Crystal  Symmetry  Functional  Remark  Result
Na₄P₃  Cmcm, no. 63  DFT-r2SCAN  metallic, and in good metals electrons carry most of the heat  K/μ 1.51; v_l 5.32 km/s; v_t 3.16 km/s; Debye sound velocity v_D 3.50 km/s; Debye temp. 373 K; minimum lattice thermal conductivity 0.83 W/mK
CaPd4Zn2In  R-3m  DFT-r2SCAN  -  mean Bader charge on calcium atoms 1.32 e; mean Bader charge on palladium atoms -0.65 e; mean Bader charge on zinc atoms 0.29 e; mean Bader charge on indium atoms 0.69 e
Au6ZnBi  P4/mmm  DFT-r2SCAN  elastically unstable  crystal density 16.2 g/cm^3
F₇PSr  P-1, no. 2  DFT-r2SCAN  -  energy separation between the two highest valence bands 0.05 eV
AlFeS₇Y₃  P6₃, no. 173  DFT-r2SCAN  -  zz component of the Y electric-field-gradient tensor in its principal axis system -5.90 ×10²¹ V/m²; EFG asymmetry parameter η at the Y site 0.06; zz component of the Fe electric-field-gradient tensor in its principal axis system 15.4 ×10²¹ V/m²; EFG asymmetry parameter η at the Fe site 0.11; zz component of the Al electric-field-gradient tensor in its principal axis system -0.23 ×10²¹ V/m²; EFG asymmetry parameter η at the Al site 0.36
As₂IrRhTi₂  Pm, no. 6  DFT-r2SCAN  -  conduction-band effective mass along the [10−1] axis 0.69 mₑ; effective electron mass m*_e (⊥ to that direction) 0.68 mₑ
LaPd₂SbSn  P4/nmm, no. 129  DFT-r2SCAN  -  zz component of the Sb electric-field-gradient tensor in its principal axis system 4.57 ×10²¹ V/m²; EFG asymmetry parameter η at the Sb site 0.00; unsigned quadrupole coupling constant (QCC) of Sb 60.0 MHz; highest ν_NQR(Sb) 18.0 MHz
CsAgPdBr6  P312  r²SCAN+rVV10  -  m_e* in the ab plane 4.5 mₑ; electron effective mass m_e* along the c direction 6.4 mₑ
PtS₆V₂  C2/m, no. 12  r²SCAN+rVV10  -  mean Bader charge on platinum atoms 0.22 e; mean Bader charge on vanadium atoms 1.58 e; mean Bader charge on sulfur atoms -0.56 e
AgO₂Rh  P6₃/mmc, no. 194  DFT-r2SCAN  -  calculated slope of the minimum direct gap vs. ln(V/V_0) -0.77 eV; inverse volume compressibility 160 GPa
AlAuCr₄S₈  F-43m, no. 216  DFT-r2SCAN  -  mean-field ordering temperature 246 K; Weiss constant θ 210 K; magnon energy bandwidth 59 meV; speed of the fastest magnons 2.4 km/s
BaNiRhZn  R3m  DFT-r2SCAN  -  absorptive part of the interband relative permittivity at 0.5 eV 37; absorptive part of the interband relative permittivity at 0.75 eV 20; absorptive part of the interband relative permittivity at 1 eV 20; absorptive part of the interband relative permittivity at 1.25 eV 17; absorptive part of the interband relative permittivity at 1.5 eV 17; absorptive part of the interband relative permittivity at 2 eV 15
CuNbPdRh  I-4m2, no. 119  DFT-r2SCAN  -  zz component of the Pd electric-field-gradient tensor in its principal axis system 3.48 ×10²¹ V/m²; EFG asymmetry parameter η at the Pd site 0.00; unsigned quadrupole coupling constant (QCC) of Pd 55.6 MHz; highest ν_NQR(Pd) 16.7 MHz; zz component of the Cu electric-field-gradient tensor in its principal axis system -3.60 ×10²¹ V/m²; EFG asymmetry parameter η at the Cu site 0.00
MoNi₂Si₃  Pmc2₁, no. 26  DFT-r2SCAN  -  Mo 4d projected DOS at the Fermi level (states/eV per Mo atom) 0.42; Ni 3d projected DOS at the Fermi level (states/eV per Ni atom) 0.20; Si 3p projected DOS at the Fermi level (states/eV per Si atom) 0.10
C18H17BrOTi  P-1  r²SCAN+rVV10  -  volume 9.8 A^3/atom
Ag₂Ca₈Ni  C2/m, no. 12  DFT-r2SCAN  -  unscreened Drude ħω_p 3.16 eV; smallest principal Drude plasma energy ħω_p 2.83 eV; position of the lowest plasmon resonance 4.58 eV; energy width of the transparent range above the plasmon 0.00 eV; plasmonic quality factor −ε_1/ε_2 at 633 nm 1.3; percentage of solar radiation absorbed by an opaque slab 29 %